Computed values

r2SCAN+rVV10 run on 2D heterostructure BiBrTe/HfNBr finished: binding energy = 12.2 meV/Å², spacing = 3.68 Å, interface dipole = 0.0627 eV
r2SCAN+rVV10 run on 2D heterostructure MoTeS/PtSTe finished: binding energy = 16.9 meV/Å², spacing = 3.52 Å, interface dipole = 0.272 eV
r2SCAN+rVV10 run on 2D heterostructure CdI2/PtO2 finished: binding energy = 13.0 meV/Å², spacing = 3.17 Å, interface dipole = -0.178 eV
r2SCAN+rVV10 run on 2D heterostructure WSSe/HfSeS finished: binding energy = 15.7 meV/Å², spacing = 3.50 Å, interface dipole = -0.0519 eV
r2SCAN+rVV10 run on 2D heterostructure BiOBr/HfSeS finished: binding energy = 12.0 meV/Å², spacing = 3.41 Å, interface dipole = -0.0445 eV
r2SCAN+rVV10 run on 2D heterostructure SiH/PtO2 (remark: unreliable, as it has next to no gap) finished: binding energy = 10.2 meV/Å², spacing = 2.29 Å, interface dipole = -0.314 eV
r2SCAN+rVV10 run on 2D heterostructure BiOI/MoO3 (remark: unreliable, as it has next to no gap) finished: binding energy = 8.28 meV/Å², spacing = 3.21 Å, interface dipole = -0.530 eV
r2SCAN+rVV10 run on 2D heterostructure PtSSe/MoTeSe finished: binding energy = 16.1 meV/Å², spacing = 3.50 Å, interface dipole = -0.0304 eV
r2SCAN+rVV10 run on 2D heterostructure PtO2/MgAl2S4 finished: binding energy = 15.0 meV/Å², spacing = 3.04 Å, interface dipole = 0.148 eV
r2SCAN+rVV10 run on 2D heterostructure PtO2/HfNBr finished: binding energy = 15.6 meV/Å², spacing = 3.06 Å, interface dipole = 0.0776 eV
r2SCAN+rVV10 run on 2D heterostructure HfS2/MoSe2 finished: binding energy = 15.5 meV/Å², spacing = 3.47 Å, interface dipole = 0.0476 eV
r2SCAN+rVV10 run on 2D heterostructure BiOBr/CdI2 finished: binding energy = 9.97 meV/Å², spacing = 3.66 Å, interface dipole = 0.000122 eV